Calculated properties

Calculations on a sheet of BP (P63/mmc) (1 layer) with rev-vdW-DF2 yield an electron affinity of 4.33 eV.

Calculations on rock-salt SrO (001) (7.8 Å thick layer) with DFT (r2SCAN) yield an electron affinity of 0.92 eV. When SrO (Fm-3m) is measured, the electron affinity is 1 eV.

With DFT (PBEsol), we obtain for Cd2SeTe (11-20) (#160) (11.1 Å thick layer) an electron affinity of 4.25 eV.

With DFT (PBEsol), we obtain for Hg5S2Se2Te (100) (#44) (8.7 Å thick layer) an electron affinity of 4.73 eV.

With HSE06@PBE, we obtain for Rb5H4Cl (001) (#139) (9.3 Å thick layer) an electron affinity of 0.80 eV.

With DFT (PBE), we obtain for AlSc3N4 (010) (#12) (6.2 Å thick layer) an electron affinity of 2.42 eV.

Calculations on the (100) surface of In5AsSb4 (I-4m2) (7.0 Å film) with DFT (r2SCAN) yield an electron affinity of 4.32 eV.

With rSCAN, we obtain for a sheet of ZrSSe (#156) (4-layer slab) (remark: doubtful) an electron affinity of 5.49 eV.